First-principles data

TiNbNi2Zn2 [P-3m1], +2% uniaxial strain along [1-100], other dimensions held by DFT-HSE06 => density of states within about 0.2 eV of the Fermi energy 0.365 states/eV per atom, strain-induced change in total energy 4.367 meV atom⁻¹, longitudinal stress in uniaxial tension (+) or compression (−) 5.090 GPa
Sn₂Au₂Ba [I4/mmm] by DFT-PBEsol => density of states within about 0.2 eV of the Fermi energy 0.454 states/eV per atom
Ru₂W₂Ta [I4/mmm] by r²SCAN+SOC => density of states within about 0.2 eV of the Fermi energy 0.998 states/eV per atom
TaMo2Pt [P42/mmc] by DFT-PBEsol => density of states within about 0.2 eV of the Fermi energy 1.095 states/eV per atom, GH 97.17 GPa, E_VRH 260.5 GPa, elastic stiffness constant C11 519.0 GPa, elastic stiffness constant C12 162.1 GPa, elastic stiffness constant C13 151.8 GPa
AlHg₂ [P6₃mc] by DFT-PBEsol => density of states within about 0.2 eV of the Fermi energy 0.363 states/eV per atom
ZnGaHf [Imma] by SG4 => density of states within about 0.2 eV of the Fermi energy 0.556 states/eV per atom
InSc₄SiC₂ [P6̄m2] by r²SCAN-L => density of states within about 0.2 eV of the Fermi energy 0.394 states/eV per atom
GaHf₂C [R3̄m], +1.5% uniaxial strain parallel to [112̄0] by DFT (LDA) => density of states within about 0.2 eV of the Fermi energy 0.295 states/eV per atom, Fermi-surface average of vF 6.125 10⁵ m/s
Cd2PtAg [P4/mmm] by DFT-HSE06 => density of states within about 0.2 eV of the Fermi energy 0.263 states/eV per atom
C15 Co₂Nb [Fd3̄m], +3% uniaxial strain parallel to [111] by r²SCAN+SOC => density of states within about 0.2 eV of the Fermi energy 1.504 states/eV per atom, strain-induced change in total energy 11.59 meV atom⁻¹, longitudinal stress in uniaxial tension (+) or compression (−) 9.593 GPa
NiNbGe [F4̄3m], keeping the NbNiSn lattice by DFT-PBEsol => density of states within about 0.2 eV of the Fermi energy 1.213 states/eV per atom, Fermi-surface average of vF 2.466 10⁵ m/s, highest spin magnetic moment among all atomic sites 0.000 μ_B, directionally averaged bare plasma frequency 3.743 eV, bulk resistivity × MFP, directional mean 10.14 10⁻¹⁶ Ω m²
Hg₃La₂Sr [P4/mmm], +4.5% shear deformation between [100] and [001] by vdW-DF2 => density of states within about 0.2 eV of the Fermi energy 1.001 states/eV per atom, strain-induced change in total energy 3.871 meV atom⁻¹, shear stress τ 0.894 GPa
BaCu2In [R-3m] by DFT-HSE06 => density of states within about 0.2 eV of the Fermi energy 0.558 states/eV per atom, Fermi-surface average of vF 5.418 10⁵ m/s, GH 18.63 GPa, E_VRH 48.79 GPa, elastic stiffness constant C11 97.27 GPa, elastic stiffness constant C12 44.50 GPa
Mo₆N [P3̄1m] by DFT-r2SCAN => density of states within about 0.2 eV of the Fermi energy 0.821 states/eV per atom
Ga₃InP₂Sb₂ [P3m1] by DFT-PBEsol => density of states within about 0.2 eV of the Fermi energy 0.047 states/eV per atom, GH 32.87 GPa, E_VRH 83.49 GPa, elastic stiffness constant C11 106.0 GPa, elastic stiffness constant C12 42.89 GPa, elastic stiffness constant C13 29.07 GPa
NbAsS [Immm], +3% uniaxial strain parallel to [001] by DFT-r2SCAN => density of states within about 0.2 eV of the Fermi energy 0.739 states/eV per atom, strain-induced change in total energy 7.140 meV atom⁻¹, longitudinal stress in uniaxial tension (+) or compression (−) 4.501 GPa
BiPdOs [F4̄3m] by optB88-vdW => density of states within about 0.2 eV of the Fermi energy 0.729 states/eV per atom, Fermi-surface average of vF 4.816 10⁵ m/s, GH 13.11 GPa, E_VRH 37.98 GPa, elastic stiffness constant C11 130.4 GPa, elastic stiffness constant C12 117.8 GPa
CuGaZn [P4/nmm], on the lattice of CuGaAl by r²SCAN+SOC => density of states within about 0.2 eV of the Fermi energy 0.321 states/eV per atom
InPd₃ [Pm3̄m], under uniaxial strain of +1.6% in the [110] direction, other dimensions fixed by WC => density of states within about 0.2 eV of the Fermi energy 0.818 states/eV per atom, Fermi-surface average of vF 3.477 10⁵ m/s, strain-induced change in total energy 3.022 meV atom⁻¹, longitudinal stress in uniaxial tension (+) or compression (−) 3.664 GPa
ScBC [P6₃/mmc] by TASK => density of states within about 0.2 eV of the Fermi energy 0.114 states/eV per atom
Mo₄Ta₂Nb₃ [P3̄m1] by rev-vdW-DF2 (remark: doubtful) => density of states within about 0.2 eV of the Fermi energy 0.667 states/eV per atom
In₂ZnLa [P4/mmm] by TPSS => density of states within about 0.2 eV of the Fermi energy 0.436 states/eV per atom, Fermi-surface average of vF 6.575 10⁵ m/s
AlMo [Pmma] by HISS => density of states within about 0.2 eV of the Fermi energy 0.476 states/eV per atom, Fermi-surface average of vF 5.359 10⁵ m/s
Ni₂PtMo [I4̄m2] by DFT (LDA) => density of states within about 0.2 eV of the Fermi energy 0.792 states/eV per atom, Fermi-surface average of vF 3.042 10⁵ m/s
LuCaS₂ [P4/mmm] by TM => density of states within about 0.2 eV of the Fermi energy 0.257 states/eV per atom, Fermi-surface average of vF 8.574 10⁵ m/s
Zr₃MgAs [Pm3̄m] by MS2 => density of states within about 0.2 eV of the Fermi energy 0.723 states/eV per atom
Ag₂Rh₃Sb [P3̄m1] by DFT-r2SCAN => density of states within about 0.2 eV of the Fermi energy 0.816 states/eV per atom
B20 PtAl [P213], +2.4% uniaxial strain along [111] by DFT (LDA) => density of states within about 0.2 eV of the Fermi energy 0.213 states/eV per atom
YCaB₄ [P6/mmm], keeping the CaScB₄ lattice by revTPSS => density of states within about 0.2 eV of the Fermi energy 0.267 states/eV per atom
Ga₂Co₃Ge₂ [Immm] by DFT (LDA) => density of states within about 0.2 eV of the Fermi energy 0.551 states/eV per atom
ZrTiTe4 [C2/m] by DFT (LDA) => density of states within about 0.2 eV of the Fermi energy 0.384 states/eV per atom
WPd4 [I4/m] by HISS => density of states within about 0.2 eV of the Fermi energy 0.477 states/eV per atom